Formula; Space group; Case; Theory; Remark; Result
4H-SiC; P6_3mc; defect pair of a Be dopant on a Si site and a B dopant on a C site, 4H polytype, charge 0, spin 1/2, on the hexagonal site of Si and the quasi-cubic site of C, about Cs symmetry, nucleus: C with 4 Si at 1.89 to 1.90 Å, 2.95 Å from the atom with the most spin, mean of 2 alike; r2SCAN on HSE06 geometries; "this charge is never the stable one; probably depends on the cell's size; in a test radical the isotropic part was over 25% off the all-electron value"; "isotropic ¹³C hyperfine coupling constant 5.86 MHz; ¹³C anisotropic hyperfine parameter b (A∥ = a + 2b) 3.31 MHz"
diamond (C); -; substitutional Li, charge 0, spin 3/2, about C3v symmetry, nucleus: C with 4 C at 1.53 to 1.55 Å, 5.3 Å from the atom with the most spin, mean of 3 alike; HSE06; -; "isotropic ¹³C hyperfine coupling constant 8.25 MHz; ¹³C anisotropic hyperfine parameter b (A∥ = a + 2b) 1.63 MHz; integrated spin magnetization in the atom's Voronoi volume 0.034 electrons; s-orbital spin population in the atom's PAW sphere 0.004 electrons; integrated p spin density inside the atomic PAW sphere 0.023 electrons"